Crystal, Case, Method, Remark, Result
the reaction MoOCl3* + AlH2* → AlH2Cl* + MoOCl2* on Mo(110), -, rev-vdW-DF2, "this method missed its lab check; only an estimate, as no saddle converged; further bonds break past the saddle", activation barrier from the separately adsorbed reactants 0.99 eV
amorphous 3:2:1 indium-gallium-zinc oxide, "O atom (bonded to 2 In and 1 Ga at 1.85 to 2.21 Å), no defects, quench #2", r2SCAN with semicore states, such values missed their lab check; a learned potential made the glass, quadrupole coupling C_Q of ¹⁷O 4.20 MHz
abstraction reaction SiH2Cl2 + CH3 → SiHCl2 + CH4 in the gas phase, -, ωB97M-V//ωB97X-D3(BJ), -, Eckart tunneling factor at the highest transition state (100 °C) 2; Eckart tunneling factor at the highest transition state (200 °C) 1.5; Eckart tunneling factor at the highest transition state (300 °C) 1.3; Eckart tunneling factor at the highest transition state (400 °C) 1.2
one Ca atom on free-standing monolayer 1H-MoS2 with two neighbouring S vacancies in the upper face, at the transition state for passing through, r2SCAN+rVV10, -, height above the sheet's mid-plane 0.25 Å; Bader charge of Ca 1.25 e; Hirshfeld moment of Ca 0.05 μB; net spin moment 0 μB; shortest Ca-S distance 2.57 Å; shortest Ca-Mo distance 2.68 Å
ZB indium phosphide, "sodium atom occupying an indium lattice site, most favourable atomic arrangement for each defect charge", r2SCAN meta-GGA, -, "relaxation volume (charge -2, Fermi level at the valence band top) 6.6 Å³; relaxation volume (charge -2, Fermi level at the conduction band bottom) -20.7 Å³; slope of the formation energy with tensile biaxial strain in the (001) plane (charge -2, Fermi level at the valence band top) -26 meV/%; slope of the formation energy with tensile strain under uniaxial stress along [110] (charge -2, Fermi level at the valence band top) -13 meV/%"
amorphous InGaZnO4 (cooled at 270 K/ps), "Ga atom (bonded to 4 O and 1 H; to 4 O without the defect; 1.80 Å from the defect) at an O vacancy holding one H (charge +1; as H on metal; the missing O was bonded to 1 In and 2 Zn; nearest metals Zn at 1.8 Å, In at 2.2 Å, Zn at 2.3 Å, In at 2.8 Å and Ga at 3.1 Å)", HSE06 on r2SCAN geometries, such values missed their lab check; a learned potential made the glass; includes a lasting rearrangement of the glass, quadrupole coupling C_Q of ⁷¹Ga -22.6 MHz
gas-phase ligand-exchange TS for SiF4 + AlCl3 → SiClF3 + AlCl2F, S = 0 pathway, ωB97X-D3(BJ), -, magnitude of the imaginary frequency 88 cm-1; total Hirshfeld charge on the first reactant's atoms -0.07 e
diamond cubic silicon, "platinum-indium pair (Pt_{Si}–In_{Si}), charge +1, atom: Si with 1 Pt at 2.34 Å and 3 Si at 2.36 to 2.37 Å, 2.3 Å from the defect", HSE06 ΔSCF on r2SCAN geometries, "such values missed their lab check; one k-point can split like atoms by about 0.3 eV; the frozen core may make Si's shifts 10 to 20% too large; less sure, as charge may have moved towards the hole", core-level Si 2p binding-energy shift (relative to the perfect crystal) 0.58 eV